Formula, Symmetry, System, Method, Remark, Static dielectric constant, lab value
Cs2SnCl4Br2, No. 12, -, r²SCAN, -, 6, -
Mg2GeSiAs4, No. 82, keeping the Mg2SnSiAs4 lattice, GGA-PBEsol, doubtful, 14, -
LaYV2O8, No. 82, -, GGA-PBEsol, -, 18, -
Na3WO3F3, No. 146, -, r²SCAN+D3(BJ)-ATM, -, 6, -
BaTiAs2O8, No. 147, -, GGA-PBEsol, -, 20, -
InGaB2N4, No. 121, -, GGA-PBEsol, -, 14, -
ordered Mg0.4Zn0.6Te, No. 119, -, r²SCAN, -, 9, -
CsMg4PAs2, No. 123, P = 3 GPa, r²SCAN, -, 11, -
YGa3N4, I-42m, on the lattice of InGa3N4, r²SCAN+D3(BJ), -, 11, -
CsRbOsO2F4, No. 8, +1.5% isotropic strain within the (001) plane, GGA-PBEsol, doubtful, 11, -
CsIrSe2, No. 160, -, GGA-PBEsol, doubtful, 13, -
B-type Sc2O3, C2/m, "+1.5% uniaxial strain along [001], other dimensions held", r²SCAN, -, 25, unstrained Sc2O3 (Ia-3): static permittivity 14.5
ZrNb3O6, No. 148, -, GGA-PBEsol, doubtful, 15, -
LiSiNO, No. 59, -, GGA-PBEsol, -, 16, -
ordered Al0.25Ga0.75O, No. 5, -, r²SCAN, -, 16, -
K2NaVO8, I-42m, -, r²SCAN, -, 16, -
KMgAsCl6, No. 149, -, r²SCAN, -, 11, -
YSc5WO12, P1, +1% biaxial strain in the (001) plane, GGA-PBEsol, -, 30, -
Mg2CdZn2O5, No. 119, -, r²SCAN, -, 8, -
LaLuCu2O2Se2, P4mm, "-2.4% uniaxial strain along [100], other dimensions held", GGA-PBEsol, doubtful, 19, -
AlSiCN, P3m1, -2.4% biaxial strain in the (0001) plane, GGA-PBEsol, -, 10, -
AlB4N5, No. 160, -, GGA-PBEsol, -, 8, -
H6O2ICl, R3m, -, PBEsol+D3(BJ), -, 5, -
Cs2SrGe2Se2S2, No. 12, -, GGA-PBEsol, doubtful, 16, -
CsRbBr2F2, No. 107, P = 4 GPa, r²SCAN, -, 7, -
BaSnF6, No. 166, +2% uniaxial strain parallel to [11-20], r²SCAN, -, 9, -
Ca4PCl5, C2/m, +2% uniaxial strain along [100], GGA-PBEsol, -, 8, -
Rb2PtSe2, No. 71, +1.2% isotropic strain within the (100) plane, GGA-PBEsol, -, 10, -
Ba2CdH6, No. 164, -, GGA-PBEsol, doubtful, 18, -
diamond (C), -, -1.2% uniaxial strain parallel to [111], r²SCAN+D4, -, 6, "unstrained C (diamond, Fd-3m): static permittivity 5.5"
Cs4ZnP2, R-3m, -, r²SCAN, -, 9, -
CaMg3H4N4, No. 3, -, SOGGA, -, 9, -